DFT results

According to MACE-MPA-0 (machine-learned potential), antifluorite Mg$_{2}$Pb (remark: without LO-TO splitting) has a highest Γ-point phonon frequency of 188 1/cm.